Zn2SSe (P6_3mc, no. 186) / DFT (PBEsol) / calculated energy band gap 1.44 eV
Ba2Ta2O7 (Imma, no. 74), in the Ba2Bi2O7 lattice / HSE06 hybrid DFT / calculated energy band gap 4.32 eV
CsAgPtF6 (P312, no. 149) / DD-PBE0 / calculated energy band gap 7.18 eV
GaAl2As3 (Cmc2_1, no. 36), in the GaAl2P3 lattice / B3LYP / calculated energy band gap 2.69 eV
W2NbSb (P4_2/mmc, no. 131), in the Ta2NbSb lattice / HSE06 hybrid DFT / calculated energy band gap 0.00 eV
Ba4AsSe2Br (P2/m, no. 10), in the Ba4AsSe2Cl lattice / DSH / calculated energy band gap 1.50 eV
ZnHgSn2O6 (R3), on the lattice of ZnHgPb2O6 / HSE06 hybrid DFT / calculated energy band gap 1.37 eV
Pb4Hg2Se4TeS (Cm, no. 8), in the Cd4Hg2Se4TeS lattice / HSE12 / calculated energy band gap 0.81 eV